HSE06 run on Co1 Ta2 V1 in Immm finished: calculated band gap = 0.00 eV
GGA-PBEsol run on Co1 Ir1 Nb1 in P6_3/mmc, at 12 GPa finished: lowest optical phonon at the zone centre (negative if imaginary) = 119.8 cm⁻¹
r²SCAN run on Hg1 Pb2 Sn2 Te5 in Cm finished: volume = 33.7 Å³ per atom
HSE06 run on Mg1 Rh5 in Cmmm finished: calculated band gap = 0.00 eV